Cs2O (11-20) surface (space group No. 166), thickness t = 4.3 Å
functional: SevenNet-l3i5 (machine-learned potential)
γ_surf: 0.2 J/m²

tiemannite (HgSe), (110) surface plane, thickness t = 6.5 Å
functional: PET-MAD-S 1.6+D3(BJ) (machine-learned potential)
γ_surf: 0.4 J/m²

rock-salt CaTe (110) surface (space group No. 225), thickness t = 15.6 Å
functional: PET-MAD-S 1.6 (machine-learned potential)
γ_surf: 0.7 J/m²

AgCuAl2 (space group P4mm), (110) surface, 5.9 Å film
functional: PBE+D3
remark: doubtful: it includes the strain energy of another functional's geometry
γ_surf: 1.5 J/m²